Compound & Symmetry & Method & Result \\
\hline
C7H7BrOS & P212121 & DFT-HSE06 & computed band gap 4.57 eV \\
Ge$_{3}$(PO$_{4}$)F$_{3}$ & P1, #1 & DFT-r2SCAN & elastic constant (C24) -5.3 GPa; elastic constant (C25) 0.9 GPa; elastic constant (C26) -2.0 GPa; elastic constant (C34) -5.3 GPa; elastic constant (C35) 0.6 GPa; elastic constant (C36) 2.4 GPa \\
SrLaAg$_{2}$ & Fm$\bar{3}$m, #225 & DFT-r2SCAN & nearest neighbours (La–Ag) 3.32 Å; nearest neighbours (Sr–Ag) 3.32 Å \\
La4SbTeS2 & Imma & r2SCAN+rVV10 & energy of formation -2.06 eV/atom \\